PBE+D3 run on CdInAlO4 (R3m), +2% uniaxial strain along [0001], other dimensions held (remark: doubtful: the differences between the cells may be largely numerical noise or rounding) finished: hole eff. mass (directional harmonic avg.) = 2.873 m₀
r²SCAN run on O6Pb2TiZr (No. 99) finished: hole eff. mass (directional harmonic avg.) = 0.542 m₀
rev-vdW-DF2 run on BiCuFN (No. 156) finished: hole eff. mass (directional harmonic avg.) = 2.261 m₀
PBE+D3(BJ) run on Nb2Mo2O11 (R-3m), on the lattice of V2Mo2O11 (remark: doubtful) finished: hole eff. mass (directional harmonic avg.) = 2.036 m₀
LDA run on AlGaIn2O6 (No. 8) (remark: doubtful) finished: hole eff. mass (directional harmonic avg.) = 3.735 m₀
PW91 run on LaO3Sc (No. 11), on the lattice of LaYO3 (remark: doubtful) finished: hole eff. mass (directional harmonic avg.) = 2.148 m₀
RPBE run on MoO3 (Pna21), +2.25% shear strain between [001] and [010] finished: hole eff. mass (directional harmonic avg.) = 3.527 m₀
GGA-PBE run on NaO6YZr2 (No. 38), at 1.5 GPa finished: hole eff. mass (directional harmonic avg.) = 1.740 m₀
revPBE run on NbO4Y (No. 115) finished: hole eff. mass (directional harmonic avg.) = 1.751 m₀
r²SCAN run on O4SiSn (No. 166), at 2 GPa (remark: doubtful) finished: hole eff. mass (directional harmonic avg.) = 3.745 m₀
GGA-PBE run on Bi2O8SbTa (No. 8) (remark: doubtful) finished: hole eff. mass (directional harmonic avg.) = 1.588 m₀
GGA-PBE run on Al2Ga3N6Y (No. 156) finished: hole eff. mass (directional harmonic avg.) = 0.716 m₀